DFT results

- Cd4Mg3Se2Te5 (R3m, rhombohedral): HSE06 m_e* 0.16 m₀
- KLi2CuO2 (I4/mmm, tetragonal): r2SCAN (remark: doubtful) m_e* 0.85 m₀
- LaSeF (P-6m2): LDA m_e* 0.30 m₀
- Be2Zn4Se2TeS3 (Cm, monoclinic): PBEsol m_e* 0.18 m₀
- Pb5SSe4 (I4/mmm, tetragonal): SCAN m_e* 0.15 m₀
- Sc4Se3STe2 (C2, monoclinic): PBEsol m_e* 0.43 m₀
- KNaCaSn (F-43m, cubic): PBEsol m_e* 0.23 m₀
- calcium disulfide (Immm, orthorhombic): TASK m_e* 0.35 m₀
- CsNaMg2Sb2 (P-3m1): LAK m_e* 0.32 m₀
- Ba2BiI (R-3m, rhombohedral): GLLB-SC m_e* 0.43 m₀
- La2YF3At6 (Cm, monoclinic): rVV10 (remark: doubtful) m_e* 1.07 m₀
- La2ZnPtO6 (R-3, rhombohedral): optB86b-vdW m_e* 1.29 m₀
- Hg4At3Br5 (Cm): optB88-vdW m_e* 0.32 m₀
- K4Na2PBi (P-6m2, hexagonal): HISS m_e* 0.14 m₀
- Ca4SOF4 (C2/m): r2SCAN (remark: doubtful) m_e* 0.54 m₀
- Li4BaSb2 (R-3m): r2SCAN m_e* 0.41 m₀
- NaAlP2Se3S3 (P1, triclinic): rVV10 m_e* 0.34 m₀
- NiPtO3 (R-3, rhombohedral): vdW-DF2 (remark: doubtful) m_e* 3.39 m₀
- Zr3GeO8 (P-43m): r2SCAN m_e* 2.32 m₀
- K2AlO2F (P-3m1, trigonal): PBEsol m_e* 0.43 m₀
- Rb2CaZnF6 (Fm-3m, cubic): r2SCAN m_e* 0.50 m₀
- Na2CdGeTe2Se2 (C2, monoclinic): AM05 m_e* 0.13 m₀
- Ba2SbNbO6 (C2/m): r2SCAN (remark: doubtful) m_e* 0.51 m₀
- CsRbGeBr2Cl2 (I4mm, tetragonal): r2SCAN m_e* 0.20 m₀